Calculated properties

crystal  space group  case  functional  remark  result
CaHf2Ni9  C2/m  Pt substituting for Ni (site 2 of 3), 1 in 27  r2SCAN+rVV10  -  electronic density of states near the Fermi level (within about 0.4 eV) 0.856 states/eV per atom; spin polarisation in the vicinity of the Fermi level -25.90 %; largest on-site spin moment 0.328 Bohr magnetons
SrAuP  I41md  (100) surface, 10.7 Å film  rev-vdW-DF2  -  work function Φ 3.55 eV
tetragonal LaCu6Si2  P4/mmm  antimony at the silicon position (Sb(Si)), with 25% antimony  OFR2  -  electronic density of states near the Fermi level (within about 0.4 eV) 0.365 states/eV per atom
orthorhombic K3AuSn4  Pmmn  neutral gold monovacancy (V(Au)), 32-atom supercell  HSE06  doubtful  net spin magnetization integrated over the cell 0.000 Bohr magnetons; largest on-site spin moment 0.000 Bohr magnetons
Sr2Mg2SiGe  P4mm  neutral Si vacancy, 24-atom cell  r2SCAN  -  average outward displacement of the defect's nearest neighbors 0.004 Å; largest host-atom relaxation distance 0.091 Å
tetragonal LaAuZn2In(100) surface  I-4m2  slab thickness = 8.7 Å  AM05  -  theoretical energy gap 0.00 eV
triclinic Cs6Sn2Bi5Sb  P1  -  PET-MAD-S 1.6 (machine-learned potential)  -  shear sound speed (polycrystalline) 1.225 km s⁻¹; Debye temperature (elastic) 111.5 K
monoclinic SnSi10C  Pm  gallium at the silicon position (Ga(Si)) (site 10 of 10), 1 out of 40  HSE06  -  theoretical HOMO-LUMO gap 0.000 eV
tetragonal LaCoPO(100) surface  P4/nmm  slab thickness = 3.9 Å  PBEsol  -  ⟨dNN⟩ 2.166 Å; slab thickness between the outermost nuclei 2.694 Å; shortest interatomic distance 2.077 Å
orthorhombic Cu3SbSe4  Pmn2_1  neutral antimony monovacancy (V(Sb)), 32-atom supercell  r2SCAN  -  electronic density of states near the Fermi level (within about 0.4 eV) 0.577 states/eV per atom
monoclinic Zr3FeSi3  C2/m  cobalt at the iron position (Co(Fe)), 1 out of 6  r2SCAN  -  length of lattice vector a 9.921 Å; b lattice parameter 3.858 Å; lattice constant c 12.87 Å; mean distance between the dopant and its 4 nearest neighbours 2.295 Å; relative change in volume per atom -0.082 %
tetragonal CaRuSn  P4/nmm  -  HSE06  -  theoretical energy gap 0.00 eV